| Formula | Symmetry | Case | Theory | A(¹³C) principal value (smallest in magnitude) [MHz] | Middle principal component of the carbon-13 HFC tensor (ordered by magnitude) [MHz] | Largest-magnitude principal value of the ¹³C hyperfine tensor [MHz] | Core spin-polarisation contribution to the ¹³C Fermi contact term [MHz] |
|---|---|---|---|---|---|---|---|
| 4H-silicon carbide | - | point defect V$_{C}$, 4H polytype, charge +1, spin 1/2, on the quasi-cubic site of C, about Cs symmetry, nucleus: C with 4 Si at 1.86 to 1.89 Å, 4.87 Å from the atom with the most spin, mean of 4 alike | HSE06 hybrid DFT | 15.5 | 15.8 | 23.7 | -2.22 |
| carbon | Fd-3m | H$_{i}$–V$_{C}$ pair, charge -1, spin 1, about C3v symmetry, nucleus: C with 4 C at 1.50 to 1.55 Å, 1.5 Å from the atom with the most spin, mean of 6 alike | HSE06 hybrid DFT | -4.40 | -7.40 | -7.84 | 0.60 |